{"compound": "P63/mmc V2AlC(0001) on Fm-3m Cu(111), fit 2", "method": "r²SCAN+rVV10", "work of separation W_sep [J/m^2]": 4.30, "shortest interatomic distance across the interface [Å]": 2.40, "contact potential [eV]": 0.0258}
{"compound": "Pnnm PtGe2(010) on Pnna SnWO4(010)", "method": "r²SCAN+rVV10", "remark": "this method failed a lab check: work of separation", "work of separation W_sep [J/m^2]": 0.754}
{"compound": "ZrSiO4 (110)/TlAgTe (001)", "method": "r²SCAN+rVV10", "work of separation W_sep [J/m^2]": 0.381, "shortest interatomic distance across the interface [Å]": 2.45, "interface dipole barrier [eV]": 0.676}
{"compound": "ZrRu (110)/GaBO3 (10-11)", "method": "r²SCAN+rVV10", "remark": "this method failed a lab check: work of separation", "work of separation W_sep [J/m^2]": 2.55}
{"compound": "Fm-3m Ag(111) on P-3m1 CaCd2P2(10-11), fit 3", "method": "r²SCAN+rVV10", "remark": "this method failed a lab check: work of separation", "work of separation W_sep [J/m^2]": 1.04}
{"compound": "Sb2S3 (100)/AlInAs2 (001) [zincblende (100)]", "method": "r²SCAN+rVV10", "work of separation W_sep [J/m^2]": 0.323, "shortest interatomic distance across the interface [Å]": 2.67, "interface dipole barrier [eV]": -0.448}
{"compound": "Na (110)/N-terminated ε-Fe2N-type Ta2N (0001) interface", "method": "r²SCAN+rVV10", "work of separation W_sep [J/m^2]": 1.36, "effective work of adhesion min(W_sep, 2γ_metal) [J/m^2]": 0.526, "θ_c [degrees]": 0, "separation between the metal and substrate slabs [Å]": 1.78}
{"compound": "YGa2 (10-11)/MgCN2 (01-12)", "method": "r²SCAN+rVV10", "remark": "this method failed a lab check: work of separation", "work of separation W_sep [J/m^2]": 0.561}
{"compound": "Pm-3n Nb3Ge(110) on Fm-3m VN(100)", "method": "r²SCAN+rVV10", "work of separation W_sep [J/m^2]": 3.31, "shortest interatomic distance across the interface [Å]": 2.00, "contact potential [eV]": -0.0123}
{"compound": "Al (111)/TiSb2 (112)", "method": "r²SCAN+rVV10", "work of separation W_sep [J/m^2]": 1.46, "shortest interatomic distance across the interface [Å]": 2.78, "contact potential [eV]": -0.497}
{"compound": "F-43m BeTe(111)B on P21/m PbTi3O7(001)", "method": "r²SCAN+rVV10", "work of separation W_sep [J/m^2]": 1.38, "shortest interatomic distance across the interface [Å]": 1.55, "interface dipole barrier [eV]": 0.679}
{"compound": "R-3m Ba2NF(0001) on P63/mmc MoSe2(0001), fit 2", "method": "r²SCAN+rVV10", "work of separation W_sep [J/m^2]": 0.378, "shortest interatomic distance across the interface [Å]": 2.81, "interface dipole barrier [eV]": -1.18}